{"formula": "gaseous ZnEt(NHtBu)", "case": "name: (tert-butylamido)(ethyl)zinc", "xc": "r²SCAN-D4//ωB97X-D3(BJ)", "remark": "not checked against measurements; the ion is at best metastable", "adiabatic electron affinity (AEA) [eV]": -0.20, "negative-ion vertical detachment energy [eV]": 0.53}
{"formula": "AsGa", "sg": "#216", "case": "Mg_Ga at the (110) APB, laterally displaced from the ideal structure, net charge -1 e (e > 0)", "xc": "r²SCAN (VASP)", "QTAIM charge of Mg in the site adjacent to the fault plane [e]": 1.5, "distance from Mg on the site closest to the fault plane to its nearest Ga neighbor [Å]": 2.520, "Mg off-site displacement (site nearest the fault plane) [Å]": 0.14, "Bader charge of Mg far from the fault [e]": 1.5, "distance from Mg to its nearest As neighbor in the bulk-like region far from the fault [Å]": 2.532, "off-center displacement of Mg far from the fault [Å]": 0.00}
{"formula": "clean ruthenium (0001) surface", "case": "reaction Ru(tmm)(CO)3 → Ru(tmm)(CO)2* + CO* (Ru(tmm)(CO)3 = tricarbonyl(trimethylenemethane)ruthenium) at a full inhibitor layer of C6H6 (bound by C6H6 → C6H6*; 2.5 per nm²), A = 1.57 nm², P = 10 Pa", "xc": "transition-state theory on rev-vdW-DF2//r²SCAN+rVV10", "remark": "not checked against measurements; from a constrained structure, not a true saddle; includes a rearrangement of the surface; the inhibitors move aside, over an unknown barrier; the top may be a constrained point on the way into the layer; with estimated vibrations", "log10 of the net turnover frequency in s⁻¹ at 150 °C, neglecting competing reactions": -15.2, "log10 of the net turnover frequency in s⁻¹ at 250 °C, neglecting competing reactions": -12.5, "log10 of the net turnover frequency in s⁻¹ at 350 °C, neglecting competing reactions": -10.6}
{"formula": "Al3Lu(111) (L1_2, Cu3Au prototype) with one C* adsorbate per cell", "case": "surface area per cell: 120 Å²", "xc": "PBEsol + Boltzmann transport", "remark": "the same calculation in r2SCAN missed its lab check on pure metals", "complement of the specularity parameter, 1 - p (0 for specular scattering)": 0.574, "resistivity size-effect coefficient per surface, Δρ × t, thick-film limit [μΩ cm nm]": 12.17, "effective diffuse-scattering area per defect [Å²]": -5.8, "defect-induced increase in the resistivity-thickness product, scaled to a defect density of 1 nm⁻² [μΩ cm nm]": -1.23}
{"formula": "Ta", "sg": "Im-3m", "case": "Pd on Ta's site at the coherent twin boundary on (112), after sliding sideways from the ideal structure", "xc": "r2SCAN meta-GGA", "QTAIM charge of Pd in the site adjacent to the fault plane [e]": -1.30, "shortest interatomic distance from Pd at the site adjacent to the fault plane (closest site) [Å]": 2.827, "Bader charge of Pd far from the fault [e]": -1.34, "nearest-neighbor distance of Pd far from the fault [Å]": 2.862, "ΔV_rel at a site remote from the fault plane [Å³]": -3.9}
{"formula": "4H-CSi", "case": "Ti dopant on a Si site next to the C vacancy, C_h–Si_k site pair, total magnetization 1 μ_B (q = -1) and 0 μ_B (q = -2)", "xc": "r2SCAN meta-GGA", "remark": "such values missed their lab check", "reorganization energy in charge state -1, from the optimized geometry of charge state -2 [eV]": 0.41, "dimensionless Huang–Rhys coupling constant S for the defect relaxing in charge state -1 from its charge -2 geometry": 7.4, "effective vibrational quantum ħΩ at charge -1 along the generalized coordinate Q between charge states -1 and -2 [meV]": 47, "reorganization energy in charge state -2, from the optimized geometry of charge state -1 [eV]": 0.40, "dimensionless Huang–Rhys coupling constant S for the defect relaxing in charge state -2 from its charge -1 geometry": 7.2, "effective vibrational quantum ħΩ at charge -2 along the generalized coordinate Q between charge states -1 and -2 [meV]": 49}
{"formula": "gaseous guan", "case": "name: the neutral radical of the N,N'-diisopropyl-2-dimethylamidoguanidinato ligand", "xc": "PBE0-D3(BJ)//ωB97X-D3(BJ)", "remark": "not checked against measurements", "vertical ionisation energy (VIE) [eV]": 7.97, "adiabatic IP (cation undergoes rearrangement) [eV]": 5.48, "vertical electron affinity (VEA) [eV]": 1.65, "negative-ion vertical detachment energy [eV]": 2.07}
{"formula": "H-passivated Si0.25Ge0.75(001)-2×1, except at the reaction site, pseudomorphic to Si with −3.0% in-plane strain", "case": "reaction SiHCl3(g) → SiHCl2* + Cl* (dissociative adsorption) at the two atoms of one dimer (bare Si and bare Si), lateral cell area of 2.36 nm²", "xc": "HSE06-D3(BJ)//r²SCAN+rVV10", "remark": "not checked against measurements; one random arrangement of the alloy", "adsorption energy before reaction (negative if bound) [eV]": -0.60, "product energy referenced to the separated reactants [eV]": -2.65}
{"formula": "elementary step CH3C(CH3)NH* → CH3C(CH3)N* + H* at the Co/Si-terminated (100) surface of CoSi", "xc": "optB88-vdW//rev-vdW-DF2", "remark": "the same calculation in rev-vdW-DF2 missed its lab check", "intrinsic activation energy of the surface step, from the adsorbed reactant [eV]": 1.10, "TS energy vs. gas-phase reactant [eV]": -0.61}
{"formula": "aqueous cleavage of the Si-O bond of SiH3-OSiH3 (a cluster model of hydrogen silsesquioxane) by acid hydrolysis with H3O⁺", "case": "with 3 extra explicit water molecules and 1 M etchant, via an associative route", "xc": "B3LYP-D4/C-PCM", "remark": "this method missed its lab check; probably too high, as the hydronium must stay beside the bond", "ΔG at 25 °C from the lower to the upper of the two points defining the ωB97M-V barrier [kJ mol⁻¹]": 78.8}
{"formula": "HfCpN adsorbed on Hf/N-terminated HfN(100)", "xc": "optB88-vdW//rev-vdW-DF2", "remark": "the same calculation in rev-vdW-DF2 missed its lab check; the program warned about an electronic state", "energy of formation from Hf(s), CH4(g), NH3(g) and H2(g) [eV]": 3.56}
{"formula": "gas-phase reaction Zr(OtBu)4 + H2O → Zr(OH)(OtBu)3 + tBuOH", "xc": "PBE0-D3(BJ)", "absolute value of the TS imaginary frequency [1/cm]": 785, "transition-state O-H bond length (bond being broken) [Å]": 1.186, "transition-state Zr-O bond length (bond being broken) [Å]": 2.175, "O···H separation in the TS structure for the nascent bond [Å]": 1.214, "Zr···O separation in the TS structure for the nascent bond [Å]": 2.243}